{"compound": "monoclinic CaO₉P₂S", "space_group": "P2₁", "method": "r2SCAN", "magnetic moment per atom [μB per atom]": 0.00}